Computed values

r2SCAN+U run on Cs9Cr7O24 (R3) finished: density ρ = 3.75 g/cm^3, energy above the convex hull of competing phases = 19 meV/atom
r2SCAN+rVV10 run on NaInTe2 (I-42d) finished: density ρ = 4.38 g/cm^3, energy above the convex hull of competing phases = 20 meV/atom, cohesive energy of the solid = 2.89 eV per atom
r2SCAN run on YZnGe (P63/mmc) finished: density ρ = 6.24 g/cm^3, energy above the convex hull of competing phases = -75 meV/atom, cohesive energy of the solid = 3.93 eV per atom, DOS at the Fermi level = 0.18 per eV per atom
PBE run on Li2FeH5 (Cmcm) finished: density ρ = 2.34 g/cm^3, energy above the convex hull of competing phases = 59 meV/atom, cohesive energy of the solid = 2.63 eV per atom, DOS at the Fermi level = 0.37 per eV per atom
r2SCAN run on β-SbO2 (C2/c), no spin finished: density ρ = 6.61 g/cm^3, cohesive energy of the solid = 4.24 eV per atom; vs measured: SbO2 (cervantite, Pna21): density 6.64 g/cm³; SbO2 (phase not stated): cohesive energy 4.1853 eV per atom (0 K)
r2SCAN+U run on NaCa2Fe2O5 (C2) finished: density ρ = 4.18 g/cm^3
r2SCAN run on Li2ReO3 (R-3c) finished: density ρ = 7.83 g/cm^3, energy above the convex hull of competing phases = 116 meV/atom, cohesive energy of the solid = 5.05 eV per atom
r2SCAN run on GdNiBi (F-43m) finished: density ρ = 10.32 g/cm^3, cohesive energy of the solid = 4.37 eV per atom
r2SCAN run on manganese gallium nitride (Pm-3m) finished: density ρ = 6.51 g/cm^3, energy above the convex hull of competing phases = -17 meV/atom, cohesive energy of the solid = 3.87 eV per atom, DOS at the Fermi level = 0.53 per eV per atom
r2SCAN+U run on K2CrOF5 (Cmcm) finished: density ρ = 2.97 g/cm^3, energy above the convex hull of competing phases = 52 meV/atom
PBE run on Fe2NiPtN (P4/mmm) finished: density ρ = 11.10 g/cm^3, energy above the convex hull of competing phases = 24 meV/atom, cohesive energy of the solid = 5.22 eV per atom, DOS at the Fermi level = 0.79 per eV per atom
PBE run on Mg3Ag4Sn5 (P-43m) finished: density ρ = 6.30 g/cm^3, cohesive energy of the solid = 2.65 eV per atom, DOS at the Fermi level = 0.34 per eV per atom
r2SCAN run on Cs2InBi (P41) finished: density ρ = 4.97 g/cm^3, cohesive energy of the solid = 1.93 eV per atom
r2SCAN run on Cs2Ag2F9 (P422) finished: density ρ = 3.85 g/cm^3, energy above the convex hull of competing phases = 73 meV/atom, cohesive energy of the solid = 2.89 eV per atom
r2SCAN run on CsCu2H3 (Cmcm) finished: density ρ = 4.20 g/cm^3, energy above the convex hull of competing phases = 33 meV/atom, cohesive energy of the solid = 2.68 eV per atom
PBE run on LaZn2 (Imma) finished: density ρ = 6.60 g/cm^3, energy above the convex hull of competing phases = -38 meV/atom, cohesive energy of the solid = 2.52 eV per atom, DOS at the Fermi level = 0.94 per eV per atom